the reaction HCOOH* → COOH* + H* on Ru(0001) precovered with 5.9 Cl per nm², 1.02 nm² cell | harmonic transition-state theory on RPBE//rev-vdW-DF2 | decadic logarithm of the forward rate coefficient in s⁻¹ at 200 °C: 3.9 | decadic logarithm of the forward rate coefficient in s⁻¹ at 300 °C: 5.3 | decadic logarithm of the forward rate coefficient in s⁻¹ at 400 °C: 6.4 | log10 of the site-normalized backward rate constant in s⁻¹ at unit coverages, 300 °C: 4.4
ligand-dissociation step Ir(cyclo[CCHCHCHCH])(C2H4)2* ⟶ Ir(C2H4)2* + cyclo[CCHCHCHCH]* at the Ir(111) surface | harmonic transition-state theory on optB88-vdW//rev-vdW-DF2 (remark: the same calculation in rev-vdW-DF2 missed its lab check on barriers; an adsorbate's ring lies on the surface, and has nearly left its metal; the saddle has no imaginary mode on a rigid slab; the saddle is mainly another motion than the bond's breaking) | decadic logarithm of the forward rate coefficient in s⁻¹ at 200 °C: 6.3 | decadic logarithm of the forward rate coefficient in s⁻¹ at 300 °C: 7.6 | decadic logarithm of the forward rate coefficient in s⁻¹ at 400 °C: 8.5
the reaction Ni(tmeda)Cl2* → Ni(tmeda)Cl* + Cl* on Al-terminated Ni2Al3(10-11), tmeda: tetramethylethylenediamine | harmonic transition-state theory on RPBE//rev-vdW-DF2 (remark: may be bound too weakly, as this method favours another spin; it probably has a faster way to split) | decadic logarithm of the forward rate coefficient in s⁻¹ at 200 °C: 12.4 | decadic logarithm of the forward rate coefficient in s⁻¹ at 300 °C: 12.4 | decadic logarithm of the forward rate coefficient in s⁻¹ at 400 °C: 12.4 | log10 of the site-normalized backward rate constant in s⁻¹ at unit coverages, 300 °C: 5.1 | log10 of the reactive sticking coefficient at 300 °C: 0.0
reaction Rh(Me-amd)(CO)2* → Rh(Me-amd)(CO)* + CO* on Rh(111) precovered with 10.2 H per nm², 1.57 nm² cell, Me-amd: N,N'-dimethylacetamidinate | harmonic transition-state theory on rev-vdW-DF2 (remark: this method missed its lab check on clean surfaces' barriers; a ligand is bound by another atom than usual; may be too fast, as any rise to the separated fragments isn't counted) | decadic logarithm of the forward rate coefficient in s⁻¹ at 200 °C: 11.7 | decadic logarithm of the forward rate coefficient in s⁻¹ at 300 °C: 11.9 | decadic logarithm of the forward rate coefficient in s⁻¹ at 400 °C: 12.0
NiCl2* dissociation to NiCl* and Cl* on the Al/Ni-terminated NiAl(110) surface at a preadsorbed H coverage of 12.8 nm⁻², simulation cell of 0.94 nm² in the surface plane | harmonic transition-state theory on rev-vdW-DF2 (remark: this method missed its lab check on clean surfaces' barriers; the layer rearranges into a higher form than its reference, and a lower one may exist; the barrier may be too high, as the path starts above the reactants' lowest state; the saddle has no imaginary mode on a rigid slab) | decadic logarithm of the forward rate coefficient in s⁻¹ at 200 °C: 8.1 | decadic logarithm of the forward rate coefficient in s⁻¹ at 300 °C: 8.9 | decadic logarithm of the forward rate coefficient in s⁻¹ at 400 °C: 9.5
AlCl3(ads) → AlCl2(ads) + Cl(ads) on Al3Ti(110) (Al termination, I precoverage 6.4 nm⁻²), simulation cell of 1.4 nm² in the surface plane | harmonic transition-state theory on optB88-vdW//rev-vdW-DF2 (remark: the same calculation in rev-vdW-DF2 missed its lab check on clean surfaces' barriers; an adsorbed state may be short-lived; the layer has a lower arrangement that the search missed; the saddle has no imaginary mode on a rigid slab; getting through the layer probably has a higher barrier; the saddle is mainly another motion than the bond's breaking; may be too fast, as any rise to the separated fragments isn't counted) | decadic logarithm of the forward rate coefficient in s⁻¹ at 200 °C: -5.5 | decadic logarithm of the forward rate coefficient in s⁻¹ at 300 °C: -2.5 | decadic logarithm of the forward rate coefficient in s⁻¹ at 400 °C: -0.4
surface reaction SiH3N(CH3)2(ads) → SiH2N(CH3)2(ads) + H(ads) on Co/Si-terminated CoSi(100) initially covered with PF3 at 4.3 per nm², simulation cell of 1.17 nm² in the surface plane | harmonic transition-state theory on rev-vdW-DF2 (remark: this method missed its lab check on clean surfaces' barriers; an adsorbed state may be short-lived; may be too fast, as any rise to the separated fragments isn't counted) | decadic logarithm of the forward rate coefficient in s⁻¹ at 200 °C: 10.7 | decadic logarithm of the forward rate coefficient in s⁻¹ at 300 °C: 10.9 | decadic logarithm of the forward rate coefficient in s⁻¹ at 400 °C: 11.0
the reaction Ni(CO)4* → Ni(CO)3* + CO* on Si-terminated NiSi2(111) precovered with 15.6 Ni per nm², 1.15 nm² cell | harmonic transition-state theory on RPBE//rev-vdW-DF2 (remark: an adsorbed state may be short-lived; it may split as it lands; the saddle is mainly another motion than the bond's breaking) | decadic logarithm of the forward rate coefficient in s⁻¹ at 200 °C: 10.8 | decadic logarithm of the forward rate coefficient in s⁻¹ at 300 °C: 11.1 | decadic logarithm of the forward rate coefficient in s⁻¹ at 400 °C: 11.3
the reaction SiH3CH3* → SiH2CH3* + H* on Si-terminated C54-TiSi2(111) precovered with 4.4 CH3CH(CH3)O per nm², 1.36 nm² cell | harmonic transition-state theory on RPBE//rev-vdW-DF2 (remark: the surface itself rearranges; the layer rearranges into a lower form than its reference; an adsorbed state may be short-lived; the layer has a lower arrangement that the search missed; the saddle has no imaginary mode on a rigid slab; counts from the reactant's rearranged layer; the top may be too high, as its layer is in a higher form than the reactant's; the search may have missed a lower arrangement of the layer; may be too fast, as any rise to the separated fragments isn't counted; a reactant or product has no intact minimum; the reactant is unbound in this method, so this means little) | decadic logarithm of the forward rate coefficient in s⁻¹ at 200 °C: -13.0 | decadic logarithm of the forward rate coefficient in s⁻¹ at 300 °C: -9.1 | decadic logarithm of the forward rate coefficient in s⁻¹ at 400 °C: -6.3
SiHF2* → SiHF* + F* on Si/Ti-terminated Ti5Si3(0001) | harmonic transition-state theory on RPBE//rev-vdW-DF2 (remark: the program warned about an electronic state; the barrier may be too low, as DFT didn't follow the whole path) | decadic logarithm of the forward rate coefficient in s⁻¹ at 200 °C: 8.8 | decadic logarithm of the forward rate coefficient in s⁻¹ at 300 °C: 9.5 | decadic logarithm of the forward rate coefficient in s⁻¹ at 400 °C: 10.1 | log10 of the site-normalized backward rate constant in s⁻¹ at unit coverages, 300 °C: 5.2
cleavage of one H atom from adsorbed HN(CH3)2 to form N(CH3)2* and H* on the Sc/Si termination of ScSi(010) (axes chosen so that c < a < b) | harmonic transition-state theory on rev-vdW-DF2 (remark: this method missed its lab check on barriers) | decadic logarithm of the forward rate coefficient in s⁻¹ at 200 °C: 5.0 | decadic logarithm of the forward rate coefficient in s⁻¹ at 300 °C: 6.3 | decadic logarithm of the forward rate coefficient in s⁻¹ at 400 °C: 7.3 | log10 of the site-normalized backward rate constant in s⁻¹ at unit coverages, 300 °C: 1.8 | log10 of the reactive sticking coefficient at 300 °C: -0.5
SiH3Cl(ads) → SiH3(ads) + Cl(ads) on TaSi2(10-12) (Si termination, Br precoverage 7.9 nm⁻²), simulation cell of 1.53 nm² in the surface plane | harmonic transition-state theory on rev-vdW-DF2 (remark: this method missed its lab check on clean surfaces' barriers; the surface itself rearranges; an adsorbed state may be short-lived; the layer has a lower arrangement that the search missed; the layer rearranges into a higher form than its reference, and a lower one may exist; may include a further rebuilding of the surface) | decadic logarithm of the forward rate coefficient in s⁻¹ at 200 °C: -8.7 | decadic logarithm of the forward rate coefficient in s⁻¹ at 300 °C: -5.5 | decadic logarithm of the forward rate coefficient in s⁻¹ at 400 °C: -3.3
surface reaction SiHCl3(ads) → SiHCl2(ads) + Cl(ads) on Ni/Si-terminated NiSi(111) initially covered with CH2CHCH2 at 1.7 per nm², simulation cell of 1.16 nm² in the surface plane | harmonic transition-state theory on rev-vdW-DF2 (remark: this method missed its lab check on clean surfaces' barriers; the saddle is mainly another motion than the bond's breaking) | decadic logarithm of the forward rate coefficient in s⁻¹ at 200 °C: 9.8 | decadic logarithm of the forward rate coefficient in s⁻¹ at 300 °C: 10.1 | decadic logarithm of the forward rate coefficient in s⁻¹ at 400 °C: 10.4 | log10 of the site-normalized backward rate constant in s⁻¹ at unit coverages, 300 °C: -2.8
dissociation of adsorbed N2H4 into adsorbed NH2NH and H on C6H6-precovered Mo(110) (1.1 C6H6 per nm²), simulation cell of 1.75 nm² in the surface plane | harmonic transition-state theory on rev-vdW-DF2 (remark: this method missed its lab check on clean surfaces' barriers) | decadic logarithm of the forward rate coefficient in s⁻¹ at 200 °C: 9.6 | decadic logarithm of the forward rate coefficient in s⁻¹ at 300 °C: 10.1 | decadic logarithm of the forward rate coefficient in s⁻¹ at 400 °C: 10.5 | log10 of the site-normalized backward rate constant in s⁻¹ at unit coverages, 300 °C: -2.8
H2(a) → 2 H(a) step on a Mo5Si3(110) slab with Si termination | harmonic transition-state theory on RPBE//rev-vdW-DF2 (remark: the path may rise further; probably too high; only an estimate, as no saddle converged) | decadic logarithm of the forward rate coefficient in s⁻¹ at 200 °C: 9.8 | decadic logarithm of the forward rate coefficient in s⁻¹ at 300 °C: 10.2 | decadic logarithm of the forward rate coefficient in s⁻¹ at 400 °C: 10.5 | log10 of the site-normalized backward rate constant in s⁻¹ at unit coverages, 300 °C: 6.3 | log10 of the reactive sticking coefficient at 300 °C: -1.7
CH3NH* → CH2NH* + H* step on a θ-CuAl2(101) slab with mixed Al/Cu termination | harmonic transition-state theory on RPBE//rev-vdW-DF2 | decadic logarithm of the forward rate coefficient in s⁻¹ at 200 °C: -1.0 | decadic logarithm of the forward rate coefficient in s⁻¹ at 300 °C: 1.4 | decadic logarithm of the forward rate coefficient in s⁻¹ at 400 °C: 3.1 | log10 of the site-normalized backward rate constant in s⁻¹ at unit coverages, 300 °C: 7.2